First-principles data

CaCl2 (Fm-3m), (110) facet, t_film = 4.7 Å by PBEsol → average nearest-neighbor distance 2.658 Å, separation of the film's two opposite outermost atomic planes 2.633 Å, minimum nearest-neighbour distance 2.658 Å
Mo2SeTe3 (P-6m2) by rev-vdW-DF2 → a 3.476 Å, c-axis length 27.61 Å
CoSb3 (Im-3), Pt substituting for Co, 1 in 8 by r2SCAN → theoretical energy separation between the highest filled and lowest empty states 0.000 eV, theoretical widest band gap in the vicinity of the Fermi level 0.215 eV [observed: undoped CoSb3 (skutterudite, Im-3): band gap 0.23 eV]
AlLa2O6Y (R-3) by PBE → static dielectric constant 32.9
AuNa2 (I4/mcm), (101) facet, t_film = 6.5 Å by LDA → average nearest-neighbor distance 2.827 Å, separation of the film's two opposite outermost atomic planes 5.189 Å, minimum nearest-neighbour distance 2.716 Å
Bi2Sb2SeTe5 (Cm), two-dimensional crystal, 2L by PBE+D3(BJ) → theoretical direct band gap 0.461 eV
Ge2S3Sn2Te (Pm) by rev-vdW-DF2 → enthalpy of formation -0.36 eV per atom
B6P5N (P31m) by HSE06@PBE → theoretical energy gap 1.68 eV
Si2V, slab cut parallel to the (0001) plane, about 10 Å thick, with molybdenum in place of the outermost vanadium by LDA (remark: doubtful) → D(E) averaged from about 0.2 eV below to about 0.2 eV above EF 0.592 states/eV per atom
AgCdIn2Mg12 (I4/mmm) by MACE-MPA-0 (machine-learned potential) → cell volume per atom 21.9 Å³ per atom
TiPS3 (R-3), sheet, 1 layer by HSE03 (remark: doubtful) → largest on-site spin moment 1.080 μB
LaNiPtSi2 (I4mm) by PBEsol → a 4.170 Å, c-axis length 9.796 Å, mass density 8.749 g cm⁻³, average nearest-neighbor distance 2.512 Å, minimum nearest-neighbour distance 2.326 Å
B33 NiTi (Cmcm) by LDA (remark: doubtful) → Fermi-surface average of vF 2.039 10⁵ m/s
AlBr6Sc (R-3) by PET-OMat-S (machine-learned potential) → modulus of rigidity (Hill average) 20.09 GPa, Young's modulus E in the Hill approximation 47.00 GPa, elastic stiffness constant C11 43.18 GPa, elastic stiffness constant C12 4.02 GPa, elastic stiffness constant C13 16.58 GPa, elastic stiffness constant C33 61.91 GPa
AgAl4Ni3 (R-3m) by PBE → shear sound speed (polycrystalline) 3.184 km s⁻¹, θD from elastic constants 443.4 K
Co2Pd (P-3m1), (10-10) facet, t_film = 11.4 Å by PBE → total magnetic moment per atom 1.29 μ_B/atom
Si5C2Ge3 (I-4m2) by MACE-MPA-0 (machine-learned potential) (remark: doubtful: it relaxed to a cell whose proportions differ from the given one's by over 8%) → softest optical mode frequency at q = 0 (negative if unstable) 70.43 cm^-1
Ge2NiPt (Pmc2_1), (010) facet, t_film = 6.1 Å by PBEsol → surface energy per unit area 2.02 J m-2
AuMg6Pt (P-6m2) by PET-MAD-S 1.6 (machine-learned potential) → cell volume per atom 18.3 Å³ per atom
NiO (Fm-3m) by PBE (remark: doubtful) → a 4.162 Å [observed: a = 4.18 Å (NaCl type, phase in directionally solidified NiO-Gd2O3 eutectic, X-ray diffraction)]
TaNbSSe3 (P3m1), Lu substituting for Ta, 1 in 4 by PBE+D3(BJ) → D(E) averaged from about 0.4 eV below to about 0.4 eV above EF 0.563 states/eV per atom
MoS3SeTi (P3m1), neutral selenium antisite on the sulfur site (site 2 of 3), 24-site supercell, all Δμ = 0 relative to the elemental phases by r²SCAN+D3(BJ) → energy of formation 0.38 eV
cubic double perovskite AlO6Sr2Ta, neutral aluminum antisite on the tantalum site, calculated in a cell of 40 atoms by PBEsol → average outward displacement of the defect's nearest neighbors -0.037 Å, maximum host-atom displacement Δr_max 0.077 Å
Al3AsGa3P5 (Cm) by revPBE+D3(BJ) (remark: doubtful: it includes the strain energy of another functional's geometry) → alloy formation enthalpy from the Cm parent compounds GaAlAs2 and GaAlP2 0.101 meV/atom
Hf2Ni3Si4 (Cmce) by r2SCAN → a 5.147 Å, cell length b 13.57 Å, c-axis length 6.822 Å, mass density 8.998 g cm⁻³, average nearest-neighbor distance 2.401 Å, minimum nearest-neighbour distance 2.273 Å
BGaP2 (R3m), (11-20) facet, t_film = 3.5 Å by MACE-MPA-0 (machine-learned potential) → surface energy per unit area 0.48 J m-2
α-SnO (P4/nmm) by LDA+SOC → D(E) averaged from about 0.4 eV below to about 0.4 eV above EF 0.034 states/eV per atom
AgAu3Mg4 (Im-3m) by LDA → cell volume per atom 16.7 Å³ per atom
AgBiCl2S (Cmcm), (100) facet, t_film = 8.0 Å by PBEsol → average nearest-neighbor distance 2.572 Å, separation of the film's two opposite outermost atomic planes 6.709 Å, minimum nearest-neighbour distance 2.405 Å
zinc-blende HgSe (F-43m), (110) surface, 11.1 Å film by HSE06 → E_vac − E_VBM 5.83 eV [observed: HgSe (F-43m): ionisation energy 5.8 eV (photoelectric threshold)]
As2MoNb (P-3m1), (10-10) facet, t_film = 8.6 Å by RPBE → D(E) averaged from about 0.2 eV below to about 0.2 eV above EF 0.761 states/eV per atom
AuAg3 (P63/mmc), (0001) surface, 9.4 Å film by RPBE (remark: doubtful) → D(E) averaged from about 0.2 eV below to about 0.2 eV above EF 0.210 states/eV per atom